{"formula": "gaseous FeF3", "case": "name: iron trifluoride", "xc": "binary-encounter-Bethe (BEB) theory on G0W0 levels//ωB97X-D3(BJ)", "remark": "not checked against measurements", "total cross section for ionization by electron impact at 200 eV [Å²]": 6.39, "total cross section for ionization by electron impact at 500 eV [Å²]": 4.39, "total cross section for ionization by electron impact at 1000 eV [Å²]": 2.85}
{"formula": "gaseous InF2Cl", "case": "name: chlorodifluoroindium", "xc": "binary-encounter-Bethe (BEB) theory on G0W0 levels//ωB97X-D3(BJ)", "remark": "not checked against measurements", "total cross section for ionization by electron impact at 200 eV [Å²]": 8.09, "total cross section for ionization by electron impact at 500 eV [Å²]": 5.22, "total cross section for ionization by electron impact at 1000 eV [Å²]": 3.30}
{"formula": "gaseous SiF4(NHMe2)", "case": "name: (dimethylamine)tetrafluorosilicon", "xc": "binary-encounter-Bethe (BEB) theory on G0W0 levels//ωB97X-D3(BJ)", "remark": "not checked against measurements", "total cross section for ionization by electron impact at 200 eV [Å²]": 12.8, "total cross section for ionization by electron impact at 500 eV [Å²]": 8.10, "total cross section for ionization by electron impact at 1000 eV [Å²]": 5.07}